crystal  symmetry  system  functional  m_e* [m_0]
CrO  P42/mmc  -1.6% biaxial strain in the (001) plane  DFT-PBEsol  0.54